Calculated properties

crystal & symmetry & theory & magnetic moment per atom [μB/atom] \\
\hline
VTaP & Pnma, orthorhombic & r²SCAN & 0.00 \\